Calculated properties

trigonal CaTiTeO₆ in No. 149 by r2SCAN -> depth of the electron polaron state below the conduction band minimum 1.13 eV, self-trapping energy E_ST for electrons 0.23 eV, depth of the self-trapped electron level on Ti 1.13 eV
Ba4Nb2O9 in P63/m by r2SCAN -> depth of the electron polaron state below the conduction band minimum 1.81 eV, self-trapping energy E_ST for electrons 0.71 eV, electron self-trapping energy at a metal or metalloid site 0.71 eV
jeppeite (K2Ti6O13) in C2/m by r2SCAN -> depth of the electron polaron state below the conduction band minimum 0.77 eV, self-trapping energy E_ST for electrons 0.33 eV, depth of the self-trapped electron level on Ti 0.77 eV
orthorhombic Sr₂Nb₂O₇ in No. 36 by r2SCAN -> depth of the electron polaron state below the conduction band minimum 0.86 eV, self-trapping energy E_ST for electrons 0.23 eV, electron self-trapping energy at a metal or metalloid site 0.23 eV